Q: What does PET-MAD-S 1.6 (machine-learned potential) give for Ta4Rh4Ga2BiSb in I-4 (remark: without LO-TO splitting)?
A: The highest phonon wavenumber at q = 0 (without LO–TO splitting) is 247 cm^-1.

Task: estimate the SevenNet-0 (machine-learned potential) result for As1 Be2 Ca1 P1 in I4mm.
Answer: formation energy from the elements -0.7 eV per atom